First-principles data

compound, space group, system, functional, result
monoclinic C14H10, No. 4, P = 2 GPa, SOGGA, hole effective mass (harmonic mean over directions) 1.789 mₑ
tetragonal SrAg4, No. 139, -, vdW-DF3-opt2, calculated band-gap energy 0.0 eV